When IrPt2PdSi4 (Pm, No. 6) is calculated with DFT (LDA), the cell volume per atom is 14.4 Å3/atom.